First-principles data

WMoS2Se2 (Cm, No. 8), atomically thin sheet, 3L | HSE06@PBE (remark: doubtful) | electron affinity 3.2 eV
(11-20)-oriented PbCdTe2 surface (R-3m, No. 166), film 4.4 angstroms in thickness | DFT-PBEsol | electron affinity 3.9 eV
In5P4As (Imm2), (100) surface, 8.5 Å film | DFT-r2SCAN | electron affinity 4.0 eV
KMgBi, (100)-oriented slab, around 7 Å in thickness, indices relative to the ordered structure's axes | DFT-PBEsol | electron affinity 3.2 eV
GeCr2SiSe6, atomically thin sheet | DFT-PBE | electron affinity 4.7 eV
(100)-oriented ordered Na0.5Li0.5C surface (Imm2, No. 44), film 6.1 angstroms in thickness | DFT-PBE | electron affinity 1.7 eV
SnGeSb4Te8 (Cm, No. 8), atomically thin sheet, layer count 1 | HSE06@PBE (remark: doubtful) | electron affinity 4.5 eV
(001)-oriented RbF surface (Fm-3m, No. 225), film 13.7 angstroms in thickness | DFT (LDA) | electron affinity 0.9 eV
(110)-oriented ordered Sn0.5Si0.5O2 surface (I4_1/amd, No. 141), film 7.0 angstroms in thickness | HSE06@PBE | electron affinity 5.9 eV
(100)-oriented α-RbAlF4 surface (P4/mbm, No. 127), film 10.4 angstroms in thickness | DFT-r2SCAN | electron affinity 0.9 eV
CsHF2, (100)-oriented slab, around 9 Å in thickness, indices relative to the ordered structure's axes | revPBE | electron affinity 1.0 eV
GaN, atomically thin sheet | vdW-DF-cx | electron affinity 3.0 eV
GaAlSb2 (R3m), (11-20) surface, 6.6 Å film | DFT-r2SCAN | electron affinity 4.7 eV
In5As4Sb (R3m), (11-20) surface, 6.6 Å film | DFT-PBEsol | electron affinity 4.5 eV
Sn2Ge6S3Se5, atomically thin sheet | DFT-r2SCAN (remark: doubtful: it relaxed to a cell whose proportions differ from the given one's by over 8%) | electron affinity 3.6 eV
zinc-blende GaAs (F-43m), (110) surface, 12.2 Å film | r²SCAN+D3(BJ)+SOC | electron affinity 4.0 eV [experiment: electron affinity 4.07 eV (single crystal, (110) face, photoelectric threshold minus gap)]